clean Ge(100)-p(2×2) buckled-dimer surface after addition of 9.4 F atoms per nm², recoil ejection of GeF from the surface, outward normal kick, whole GeF moiety, anchored by 2 Ge-Ge and 2 Ge-F back-bonds, Ge 1.73 Å below the highest atom, 1.28 nm² cell, 0 K by r²SCAN molecular dynamics (remark: not checked against measurements) -> estimated asymptotic outward kinetic energy of GeF for an initial recoil energy of 5.927 eV 0.21 eV, estimated asymptotic outward kinetic energy of GeF for an initial recoil energy of 7.601 eV 2.03 eV